According to DFT (r2SCAN), Ir4 Nb1 Si3 Y2 [P-4m2] has a ΔHf of -1.06 eV per atom.
According to DFT (r2SCAN), O8 S2 Ti1 [R3] has a ΔHf of -1.85 eV per atom.
According to r2SCAN+rVV10, AuSnF6 [P-1] has a ΔHf of -2.03 eV per atom.
At the r2SCAN+rVV10 level, Bi3 Te4 [Cmmm] shows a ΔHf of -0.18 eV per atom.
At the DFT (r2SCAN) level, Au4 Sb1 Sn1 [C2/m] shows a ΔHf of 0.01 eV per atom.
According to DFT (r2SCAN), Ni1 Pt6 Si2 [C2/m] has a ΔHf of -0.47 eV per atom.
According to r2SCAN+rVV10, Ag1 Na3 Pu2 Se6 [C2/m] has a ΔHf of -1.35 eV per atom.
At the r2SCAN+rVV10 level, C8H12N2NiO4S [Pmc21] shows a ΔHf of -0.42 eV per atom.